Calculated properties

compound, space group, case, functional, result, lab value
CdPd3, "I4/mmm, tetragonal", (213) surface, r²SCAN, work function 4.62 eV, -
CoAl3, P63/mmc, -, r²SCAN, lowest antisite pair formation energy 1.73 eV, -
La3OZn, "Imma, orthorhombic", -, r²SCAN+rVV10, theoretical band gap 0.00 eV, -
Al4Mn3, "Immm, orthorhombic", -, revTPSS, site magnetic moment (max.) 2.40 μ_B; spontaneous magnetization 0.00 T; absolute value of the spin polarization at EF 0.00 %; ferromagnetic stabilization energy relative to the lowest competing magnetic order -21 meV per magnetic atom, -
Mg2ZnTe3, Cc, (13-3) surface, r²SCAN, specific surface energy 0.36 J/m², -
N2NbZr3, "Cmcm, orthorhombic", -, r²SCAN, theoretical band gap 0.00 eV, -
rock salt CoO, "Fm-3m, cubic", -, r²SCAN+rVV10, density ρ 6.64 g/cm³; cohesive energy (E_coh) 5.03 eV per atom, "density 6.5 g/cm³ (rocksalt), cohesive energy 911.8 kJ/mol (standard enthalpy of atomisation at 298 K)"
Ge3Sr, "I4/mmm, tetragonal", -, r²SCAN+rVV10, density ρ 5.66 g/cm³; E_hull (compound itself excluded from the hull) 128 meV per atom; cohesive energy (E_coh) 3.85 eV per atom; density of states at the Fermi energy 0.37 per eV per atom, -
Hg4MnSTe4, "I-4, tetragonal", -, r²SCAN+rVV10, degree of elongation of the equilibrium particle shape 1.214; flatness of the crystal's equilibrium form 1; percentage of total facet area from the dominant form in the equilibrium morphology 49 %; weighted surface energy of the Wulff shape 0.31 J/m²; E_form (5 nm NP) -0.154 eV per atom; sphericity of the Wulff shape 0.91, -
MoO4Sn, "Cmmm, orthorhombic", -, r²SCAN, V/N 11.8 Å³/atom, -
AsNOTh2, "P3m1, trigonal", -, r²SCAN, shear modulus μ 74 GPa; elastic modulus (E) 188 GPa, -
IrSb2, "P2_1/c, monoclinic", -, r²SCAN, V/N 22.4 Å³/atom, -